Simulation summary

At the r²SCAN on HSE06 geometries level, the complex formed by C incorporated on the O sublattice and W incorporated on the Hf sublattice in monoclinic hafnia [No. 14] (charge -2, spin 1, on the O site with 4 Hf at a mean 2.20 Å, about C1 symmetry, nucleus: Hf with 7 O at 2.02 to 2.31 Å, 3.29 Å from the atom with the most spin) (remark: hardly checked against measurements for such a metal; the isotropic part lacks core polarization) shows an A_iso(¹⁷⁷Hf) of 6.74 MHz and an axial part (A∥ − A_iso)/2 of the ¹⁷⁷Hf hyperfine tensor of 0.15 MHz.